Simulation summary

Task: estimate the PW91 result for cubic double perovskite Ba2CaMoO6(1 1 0) (5.9-Å-thick slab).
Answer: CBM depth below vacuum 1.99 eV

Q: What does PBEsol0 give for PbSn3O8(0 1 0) in Cmmm (10.4-Å-thick slab)?
A: The computed E_g^dir is 1.922 eV.

Q: What does DFT (PBEsol) give for ordered SnAs0.75P0.25 in Pm-3m?
A: The density of states N(E) averaged over approximately E_F ± 0.4 eV is 0.347 states/eV per atom.

Q: What does DFT (PBEsol) give for a neutral missing aluminum atom in NiAl4 in C2/m (30 atoms per supercell)?
A: The density of states N(E) averaged over approximately E_F ± 0.4 eV is 0.416 states/eV per atom.

Q: What does DFT (PBEsol) give for PdSeS in P21/c?
A: The minimum distance between any two atoms is 2.081 Å.

Q: What does DFT-LDA give for an antimony-on-sulfur substitution (site 1 of 4) in ordered NbW0.5Mo0.5S4 in P-6m2 (on 1 of 24 sublattice sites)?
A: The density of states N(E) averaged over approximately E_F ± 0.4 eV is 0.382 states/eV per atom.

Q: What does HSEsol give for the (110) surface of zinc-blende AlP in F-43m (9.7 Å film)?
A: The computed E_g^dir is 1.977 eV.
As measured, bulk AlP (zincblende, F-43m) has a smallest direct gap of 3.63 eV (at zone centre, extrapolated to 0 K).

Task: estimate the DFT (PBEsol) result for RuIr(11-20) in P-6m2 (9.5-Å-thick slab).
Answer: mean nearest-neighbour (NN) spacing 2.584 Å, geometric slab thickness excluding atomic radii 7.866 Å and minimum distance between any two atoms 2.556 Å